DFT results

1. LiAu2 (Cmmm): PBE density of states within about 0.4 eV of the Fermi level 0.254 states/eV per atom
2. GeTe (germanium monotelluride) (P6<sub>3</sub>/mmc): LDA (remark: doubtful) density of states within about 0.4 eV of the Fermi level 0.195 states/eV per atom
3. CoS<sub>2</sub> (cobalt disulfide) (Pa-3): PBEsol density of states within about 0.4 eV of the Fermi level 0.581 states/eV per atom, spin polarisation near the Fermi level 22.87 %, largest spin moment on one atom 0.702 μB; vs measured: ordered moment 0.9 μB (pyrite type, for Co, neutron diffraction and NMR)
4. Co<sub>6</sub>ZrSiGe<sub>5</sub> (P-6m2), +1% uniaxial strain along [1-100]: PBEsol density of states within about 0.4 eV of the Fermi level 0.718 states/eV per atom, energy relative to the unstrained cell 1.039 meV/atom, uniaxial stress, positive in tension 2.794 GPa
5. Si (R-3m), at 10 GPa: LDA density of states within about 0.4 eV of the Fermi level 0.417 states/eV per atom
6. NbNi<sub>9</sub>Ga<sub>2</sub> (P4/mmm), +2% biaxial strain in the (001) plane: WC (remark: doubtful: the average over energy may be far from the value at the Fermi level itself, and can even change the other way) density of states within about 0.4 eV of the Fermi level 0.554 states/eV per atom
7. Ca<sub>5</sub>Ge<sub>3</sub>H (I4/mcm): r2SCAN (remark: doubtful) density of states within about 0.4 eV of the Fermi level 0.420 states/eV per atom
8. lautite (CuAsS) (Pnma), -1% biaxial strain in the (001) plane: LDA density of states within about 0.4 eV of the Fermi level 0.101 states/eV per atom, energy relative to the unstrained cell 1.232 meV/atom, mean in-plane stress, positive in tension -1.044 GPa
9. ReMoO<sub>6</sub> (P2<sub>1</sub>/m): rVV10 density of states within about 0.4 eV of the Fermi level 0.206 states/eV per atom
10. VSnTe4 (P2/m), +0.75% shear strain between [100] and [010]: LDA density of states within about 0.4 eV of the Fermi level 0.807 states/eV per atom, largest spin moment on one atom 0.000 μB
11. PbSi<sub>2</sub>Ge<sub>3</sub> (Cm): PBEsol density of states within about 0.4 eV of the Fermi level 0.102 states/eV per atom
12. orthorhombic rhodium germanide: PBE density of states within about 0.4 eV of the Fermi level 0.455 states/eV per atom
13. W2TiMoSe8 (Pmm2), -1% biaxial strain in the (010) plane: PBE+D3(BJ) density of states within about 0.4 eV of the Fermi level 0.327 states/eV per atom, energy relative to the unstrained cell 2.827 meV/atom, mean in-plane stress, positive in tension -2.175 GPa
14. Hf<sub>3</sub>Ni<sub>2</sub>Si<sub>3</sub> (Cmcm), +0.5% biaxial strain in the (001) plane: optB88-vdW density of states within about 0.4 eV of the Fermi level 0.469 states/eV per atom
15. ScTaAl<sub>2</sub> (Pmn2<sub>1</sub>): PBEsol density of states within about 0.4 eV of the Fermi level 0.656 states/eV per atom
16. Hf<sub>3</sub>ZrMoWN<sub>6</sub> (R3), +2.4% biaxial strain in the (0001) plane: PBEsol density of states within about 0.4 eV of the Fermi level 0.441 states/eV per atom, energy relative to the unstrained cell 20.38 meV/atom, mean in-plane stress, positive in tension 11.50 GPa
17. LaPt<sub>2</sub>B (P6<sub>2</sub>22): PBE density of states within about 0.4 eV of the Fermi level 0.327 states/eV per atom
18. TiMo4Cr3N8 (P3m1): LDA density of states within about 0.4 eV of the Fermi level 0.564 states/eV per atom
19. W<sub>2</sub>GeSi<sub>3</sub> (C2/m), +0.5% uniaxial strain along [100]: RPBE density of states within about 0.4 eV of the Fermi level 0.162 states/eV per atom
20. PdPt<sub>2</sub>Te<sub>3</sub> (Cmc2<sub>1</sub>): revPBE density of states within about 0.4 eV of the Fermi level 0.549 states/eV per atom
21. TiTa<sub>2</sub>V<sub>5</sub>C<sub>4</sub> (P3m1): r2SCAN density of states within about 0.4 eV of the Fermi level 0.538 states/eV per atom
22. TaNb<sub>5</sub>N<sub>6</sub> (P-6): SCAN density of states within about 0.4 eV of the Fermi level 0.130 states/eV per atom
23. RuCo<sub>2</sub>Ni<sub>2</sub>Si<sub>10</sub> (I4mm), at 12 GPa: PBEsol density of states within about 0.4 eV of the Fermi level 0.256 states/eV per atom
24. Nb3SnS8 (P-4m2): PBE (remark: doubtful) density of states within about 0.4 eV of the Fermi level 0.704 states/eV per atom
25. Te (P4/mmm): LDA density of states within about 0.4 eV of the Fermi level 0.570 states/eV per atom
26. AgIn5S8 (F-43m), +1% biaxial strain in the (001) plane: PBEsol (remark: doubtful) density of states within about 0.4 eV of the Fermi level 0.036 states/eV per atom
27. Be<sub>12</sub>Zr (I4/mmm): TPSS density of states within about 0.4 eV of the Fermi level 0.188 states/eV per atom
28. V4GaS8 (F-43m), -1.2% uniaxial strain along [001]: LDA (remark: doubtful: the average over energy may be far from the value at the Fermi level itself, and can even change the other way) density of states within about 0.4 eV of the Fermi level 0.525 states/eV per atom, spin polarisation near the Fermi level -9.81 %
29. ScMn<sub>4</sub>Al<sub>8</sub> (I4/mmm), +1% uniaxial strain along [100]: r2SCAN density of states within about 0.4 eV of the Fermi level 0.564 states/eV per atom
30. RuNb<sub>4</sub>VN<sub>6</sub> (P3m1): LDA density of states within about 0.4 eV of the Fermi level 0.539 states/eV per atom
31. Hg-1223 (HgBa<sub>2</sub>Ca<sub>2</sub>Cu<sub>3</sub>O<sub>8</sub>), +2.4% uniaxial strain along [100]: PBEsol (remark: doubtful) density of states within about 0.4 eV of the Fermi level 0.154 states/eV per atom
32. WRu<sub>3</sub>O<sub>8</sub> (C2/m), -1.5% biaxial strain in the (010) plane: PBEsol density of states within about 0.4 eV of the Fermi level 0.588 states/eV per atom, energy relative to the unstrained cell 4.533 meV/atom, mean in-plane stress, positive in tension -2.961 GPa